Simulation summary

Compound	Space group	Case	Method	Remark	Result
ZrNiAuAl	P-3m1	(10-10) surface, 11.0 Å film	HISS+SOC	-	DOS near E<sub>F</sub> (about ±0.2 eV) 0.405 states/eV per atom
(11-20) La<sub>2</sub>AuZnSi<sub>2</sub> surface	P-6m2	thickness t = 10.6 Å	LDA (VWN)	-	DOS near E<sub>F</sub> (about ±0.2 eV) 0.725 states/eV per atom
VCu2	-	(101) film, about 10 Å thick ({331} on the underlying cubic axes)	r²SCAN	-	DOS near E<sub>F</sub> (about ±0.2 eV) 0.901 states/eV per atom
(10-10) Mg<sub>2</sub>RhSi surface	P6<sub>3</sub>/mmc	thickness t = 7.2 Å	GGA-PBEsol	-	DOS near E<sub>F</sub> (about ±0.2 eV) 0.507 states/eV per atom
Cu4ScLa	No. 191	(10-10) face, 11.0 Å slab	HISS	-	DOS near E<sub>F</sub> (about ±0.2 eV) 0.535 states/eV per atom
(010) PtAu<sub>5</sub> surface	Cmmm	thickness t = 11.9 Å	HSE03	doubtful: the k-mesh, or the interpolation on it, may be too coarse	DOS near E<sub>F</sub> (about ±0.2 eV) 0.286 states/eV per atom
(001) Ti<sub>2</sub>TaMo<sub>6</sub> surface	C2/m	thickness t = 8.2 Å	rev-vdW-DF2	-	DOS near E<sub>F</sub> (about ±0.2 eV) 1.022 states/eV per atom
CoCrP<sub>2</sub>	Pmc2<sub>1</sub>	-	GGA-PBEsol	-	DOS near E<sub>F</sub> (about ±0.2 eV) 0.572 states/eV per atom; DOS spin polarization near E<sub>F</sub> -12.98 %; G<sub>Hill</sub> 129.3 GPa; Young's modulus (Voigt–Reuss–Hill average) 321.1 GPa; largest atomic spin magnetic moment 0.760 μB; ν<sub>H</sub> 0.241
WMo<sub>2</sub>AlN<sub>4</sub>	P3m1	-	r2SCAN+SOC	-	DOS near E<sub>F</sub> (about ±0.2 eV) 0.578 states/eV per atom
PtPdNi<sub>2</sub>	-	(11-20)-oriented slab, about 8 Å thick, with zinc in place of the outermost palladium	HSE	-	DOS near E<sub>F</sub> (about ±0.2 eV) 0.310 states/eV per atom; DOS spin polarization near E<sub>F</sub> -33.22 %; largest atomic spin magnetic moment 1.202 μB
(001) TiV<sub>5</sub>W<sub>6</sub> surface	Immm	thickness t = 6.5 Å	r2SCAN+SOC	-	DOS near E<sub>F</sub> (about ±0.2 eV) 1.050 states/eV per atom
FeZn2	I4/mmm	(110) surface, 3.6 Å film	DFT-LDA	-	DOS near E<sub>F</sub> (about ±0.2 eV) 0.451 states/eV per atom; largest atomic spin magnetic moment 2.616 μB
Cu5P2	Ibam	(010) surface, 11.1 Å film	r2SCAN+D3(BJ)-ATM	-	DOS near E<sub>F</sub> (about ±0.2 eV) 0.303 states/eV per atom
(100) Ir<sub>8</sub>Pt surface	I4/mmm	thickness t = 16.3 Å	r²SCAN	-	DOS near E<sub>F</sub> (about ±0.2 eV) 1.149 states/eV per atom
(11-20) Ti<sub>2</sub>In surface	P6<sub>3</sub>/mmc	thickness t = 4.7 Å	r²SCAN	-	DOS near E<sub>F</sub> (about ±0.2 eV) 1.956 states/eV per atom
(010) V<sub>5</sub>Ru<sub>6</sub>Zn surface	Cmmm	thickness t = 12.6 Å	DFT-LDA	-	DOS near E<sub>F</sub> (about ±0.2 eV) 0.907 states/eV per atom